First-principles data

ωB97X-D3(BJ) predicts that the ligand-exchange pathway from TiF4 + GeH4 to TiHF3 + GeH3F in the gas phase has an entropy of reaction at 298 K and 1 bar of 27.2 J/(mol K) and a ZPE correction to ΔH_rxn of -0.8 kJ/mol.

r2SCAN predicts that Cr solute atom at the [001] symmetric tilt Σ5 (310) grain boundary in face-centred cubic Cu (substituting for Cu 1.1 Å from the boundary plane, one solute atom per 0.81 nm²) (remark: this method missed its lab check) has an energy change on moving the solute from a substitutional site in bulk Cu to the segregation site of 0.16 eV.

DD-RSH-CAM predicts that the Al_Sn defect in rutile SnO2 (P42/mnm, No. 136) (remark: the carriers may be the host's own; a charge may not be stable; this method missed its lab check) has a highest stable charge q of 3 e.

r2SCAN predicts that a Ga atom (bonded to 4 O; 3.93 Å from the defect) at interstitial H (charge -1; as a hydroxyl; nearest metals Ga at 2.5 Å, Ga at 2.6 Å, Ga at 2.9 Å, Ga at 3.2 Å and Ga at 3.2 Å) in amorphous Ga2O3 (a-Ga2O3) (remark: such values missed their lab check; a learned potential made the glass; it may ionize in a larger cell; metals trap two of the electrons) has a ⁷¹Ga quadrupole coupling constant (C_Q) of -17.8 MHz and an EFG asymmetry parameter η of 0.88.

LAK with a full core hole on r2SCAN geometries predicts that an O atom (neighbours Ga at 1.79 Å (which has 4 O), In at 2.04 Å (5 O), In at 2.27 Å (4 O); 3.27 Å from the defect) at an O vacancy (charge 0; the missing O was bonded to 2 In and 1 Ga; nearest metals In at 1.7 Å, In at 1.9 Å, Ga at 2.0 Å, In at 3.6 Å and In at 3.8 Å) in amorphous In-Ga oxide (In:Ga = 2:1) (remark: such values missed their lab check; a learned potential made the glass) has a change in oxygen K-edge X-ray absorption onset energy from that of the same atom without the defect of -0.47 eV and an O K-edge absorption centroid shift relative to the same atom without the defect of 0.07 eV.

r2SCAN ΔSCF on r2SCAN+rVV10 geometries predicts that a Cl atom (in Cl3Si; bonded to Si) of the adsorbed product of the step SiCl3* → SiCl2* + Cl* (earlier: Si2Cl6 dissociates at its bond to SiCl3; SiCl3 = trichlorosilyl) on bare, unpassivated (0001) surface of the α polymorph of Al2O3 (coverage 0.73 per nm²) (remark: its lab check passed, but had no case like this; the product may have lower forms) has an E_B(Cl 2p3/2) (adsorbate-free surface E_vac = 0, calibrated to one experimental line) of 204.09 eV.

harmonic transition-state theory on rev-vdW-DF2 predicts that CH3OH* to CH3* + OH* conversion on an acac-precovered Ir(111) surface (3.1 acac per nm²) (1.61 nm² cell, acac: acetylacetonate) (remark: this method missed its lab check on clean surfaces' barriers; the layer has a lower arrangement that the search missed; the search may have missed a lower arrangement of the layer; only an estimate, as no saddle converged) has a log10(k_f/s⁻¹) at 200 °C of -3.8, a log10(k_f/s⁻¹) at 300 °C of -1.2, a log10(k_f/s⁻¹) at 400 °C of 0.6 and a log10 of the reactive uptake coefficient at 300 °C, excluding site blocking by the layer of -13.5.

r2SCAN predicts that an O atom (bonded to 1 In and 2 Ga; to 2 In and 2 Ga without the defect; 3.05 Å from the defect) at interstitial H (charge +1; as a hydroxyl; nearest metals Ga at 2.4 Å, Zn at 2.5 Å, Ga at 2.8 Å, Zn at 2.9 Å and Ga at 3.1 Å) in amorphous 3:2:1 indium-gallium-zinc oxide (remark: not checked against measurements; a learned potential made the glass; without the cell's charged background, about 0.2 eV higher per unit of positive charge; with the core hole its sign may differ) has an initial-state chemical shift of the O 1s binding energy from its mean in the defect-free film of 0.86 eV and an O 1s binding energy shift in the initial-state approximation, relative to the same atom without the defect of -0.49 eV.

r2SCAN+rVV10 gives SrZrO3 perovskite with 2 Ta on Zr sites and 1 strontium vacancy per 8 f.u. (lowest arrangement found, stress-free, space group P1, pseudocubic axes a ≤ b ≤ c) (remark: not checked against measurements; the cell is polar, so this may be a frozen ferroelectric's response; includes local shifts around the defects) an ionic polarization calculated from formal charges of 3.7 μC/cm2.

HSE06 predicts that As-site Ga near the Al2O3/GaAs(001) interface with arsenic-terminated GaAs (1.5 Å into the GaAs from interface 2, the lower As-terminated (001) face of GaAs against Al2O3, at a site bonded to 1 Al + 1 As + 2 Ga, Fermi level at the VBM of GaAs, against α-Ga and grey As) (remark: one site in one model; a hybrid's energy for a metal is a doubtful reference; not checked against measurements) has a formation energy of the defect with charge q = -1 of 1.84 eV and a formation energy of the defect with charge q = -2 of 2.70 eV.

r2SCAN-D4/SMD//B3LYP-D4 gives the solution-phase reaction HF + Sn(OH)3(NHSnF3) → SnF4 + Sn(OH)3(NH2) (solvent: water) (undissociated molecules at 1 mol/L in pure water, no explicit solvent) (remark: checked against only a few measurements; the continuum hydrates HF too weakly) a G(products) − G(reactants) at 25 °C of -13.3 kJ/mol.

PBEsol on r2SCAN geometries predicts that Cr diffusion via vacancies in Mo3Al (Pm-3n, No. 223) (on Mo's site, paired with a vacancy of Mo) has a magnetic moment of Cr in the lowest-energy state of 0 Bohr magnetons.